Computed values

At the DFT-r2SCAN level, Be10O7N2 (R3m, rhombohedral) shows a net magnetic moment μ of 0.00 μB per atom.

At the Boltzmann equation in r2SCAN level, Gd3InO6 (R-3, rhombohedral) (remark: without scattering by spins) shows an anisotropy factor κ_lat(max)/κ_lat(min) at room temperature from the BTE with the r2SCAN meta-GGA of 1.15, a r2SCAN BTE phonon thermal conductivity κ_ph in the direction of poorest heat conduction at room temperature of 9.68 W/(m·K) and an average κ_L (r2SCAN, 300 K) of 10.6 W/(m·K).

According to DFT-r2SCAN, a (01-13) slab of Sc3Pt2AuSnSb2 (P3m1, trigonal) (remark: may be polar) has a specific surface energy of 1.49 J/m².

At the r2SCAN+rVV10 level, a (110) slab of YRhSi2 (Cmcm, orthorhombic) shows an E_vac − E_F of 3.47 eV.

At the DFT-r2SCAN level, Ca12Al8Sb15As (Pm) shows a volume per atom of 29.0 Å3/atom.

According to DFT-HSE06, CaV2O6 (I4mm, tetragonal) has a volume per atom of 13.0 Å3/atom.

According to a fit to the RPA's screening (on r2SCAN's bands), CdCN2 (P6_3/mmc, hexagonal) has a screening parameter μ of 1.36 Å⁻¹.

At the DFT-r2SCAN level, C19H52Br (Pmm2, orthorhombic) shows a plasma energy (minimum over polarisation directions) of 0.00 eV, a second-highest principal plasma energy divided by the highest of 0.39, a total solar absorptance of a smooth, flat surface of 74 %, a visible light transmittance of a film 10 nm thick of 99 %, a negative of the ratio of the real to the imaginary part of the permittivity at 633 nm of 0.00 and a 633 nm reflectivity of 28 %.

According to DFT-PBEsol, Ga4Si (I4/m, tetragonal) has a net magnetic moment μ of 0.00 μB per atom.

At the HSEsol level, BaAl4Se7 (Pc, monoclinic) shows a calculated lowest direct bandgap of 3.37 eV, a calculated SOC-corrected band gap of 3.30 eV, a mass per unit volume of 4.27 g/cm³ and a signed distance to the hull of all other phases (positive above) of 29 meV atom⁻¹.

At the r2SCAN+rVV10 level, SrPtPH (P2_13, cubic) shows a formation enthalpy of -0.88 eV atom⁻¹.

According to DFT-r2SCAN, BaRe4B4 (P4_2/n, tetragonal) has a formation enthalpy of -0.13 eV atom⁻¹.

At the DFT-r2SCAN level, Cu4HgSn (F-43m, cubic) shows a net magnetic moment μ of 0.00 μB per atom.

At the QSGW with the vertex level, SiCH3 (P-3, trigonal) shows a vertex-corrected QSGW band gap of 2.92 eV and a smallest direct gap in vertex-corrected quasiparticle self-consistent GW of 2.92 eV.

At the DFT-r2SCAN level, the (331) surface of RhCuAl2 (Fm-3m) shows a specific surface energy of 1.58 J/m².

At the DFT-r2SCAN level, a (11-2) slab of CuGaGeSiAs2P2 (P1, triclinic) (remark: may be polar) shows a specific surface energy of 1.02 J/m².